Calculations on the (110) surface of Mg2Si3O8 (space group C2/m) (9.4 Å film) with DFT-r2SCAN yield an ionization potential of 7.64 eV.
Calculations on the (110) face of PbSn2SSe2 (space group I4/mmm, #139) (11.8 Å slab) with DFT-HSE06 yield an ionization potential of 4.21 eV.
With DFT-r2SCAN, we obtain for a two-dimensional crystal of AsSe2 an ionization potential of 5.19 eV.
With DFT-r2SCAN, we obtain for the (100) surface of Sr2In2O5 (space group C2/m) (4.8 Å film) an ionization potential of 4.01 eV.
With DFT-r2SCAN, we obtain for the (100) face of Pb2CdSeTe2 (space group Imm2, #44) (8.7 Å slab) an ionization potential of 4.82 eV.
Calculations on the (001) face of antiferroelectric KCN (15.8 Å slab) with DFT-PBEsol yield an ionization potential of 6.35 eV.
With vdW-DF2, we obtain for the (100) face of Bi2O2Se (space group C2/c, #15) (16.5 Å slab) an ionization potential of 4.62 eV. In experiments on Bi2O2Se (I4/mmm), the ionisation energy is 5.1 eV (n-type, valence band level).
Calculations on the (101) surface of Sr2SbBr (space group I41/amd) (17.5 Å film) with DFT-HSE06 yield an ionization potential of 3.29 eV.
Calculations on the (11-20) face of InSnBr3 (space group R-3, #148) (7.8 Å slab) with DFT-r2SCAN yield an ionization potential of 5.55 eV.
Calculations on a sheet of Na2HfI6 (space group R-3) (1 layer) with rev-vdW-DF2 yield an ionization potential of 6.67 eV.
With DFT-PBEsol, we obtain for the (11-20) surface of SrInAlGe2 (space group P3m1) (4.4 Å film) an ionization potential of 4.11 eV.
With DFT (LDA), we obtain for the (11-20) surface of InAl3PAs3 (space group R3m) (4.1 Å film) an ionization potential of 5.73 eV.
Calculations on the (001) surface of GeSi5 (space group P21/m) (9.5 Å film, hydrogen-capped) with DFT-r2SCAN yield an ionization potential of 4.89 eV.
Calculations on the (101) face of tetragonal TlS (space group I4/mcm, #140) (7.7 Å slab) with DFT (LDA) yield an ionization potential of 5.24 eV.
Calculations on the (010) face of SnSiGe2 (space group Pmc2_1, #26) (7.1 Å film with H-terminated surfaces) with DFT-r2SCAN yield an ionization potential of 4.48 eV.
Calculations on the (100) surface of Pb3SnSe4 (space group I4/mmm) (12.1 Å film) with DFT (LDA) yield an ionization potential of 4.51 eV.
Calculations on the (100) face of CdZn4Te5 (space group I-4, #82) (19.4 Å slab) with DFT-HSE06 yield an ionization potential of 5.77 eV.
Calculations on Pb substituting for Ga in a sheet of InGaSSe (1 in 9) with DFT-r2SCAN (remark: doubtful) yield an ionization potential of 5.44 eV.
Calculations on a two-dimensional crystal of AsP5 with LAK (remark: doubtful) yield an ionization potential of 5.44 eV.
Calculations on the (100) face of In5P2As3 (space group I-4m2, #119) (6.4 Å slab) with MVS yield an ionization potential of 5.51 eV.
With DFT-PBEsol, we obtain for the (100) face of LiBaGaP2 (space group C2/m, #12) (21.6 Å slab) an ionization potential of 3.30 eV.
Calculations on the (10-11) face of hexagonal diamond Si (space group P6_3/mmc, #194) (13.2 Å film with H-terminated surfaces) with DFT (LDA) yield an ionization potential of 4.63 eV.
Calculations on the (010) face of Pb5Sn2S7 (space group P-1, #2) (13.0 Å slab) with DFT-PBEsol yield an ionization potential of 4.39 eV.
Calculations on Te_{S} (site 3 of 7) in a sheet of W5S7Se3 (1 out of 14) with DFT (LDA) (remark: doubtful) yield an ionization potential of 5.67 eV.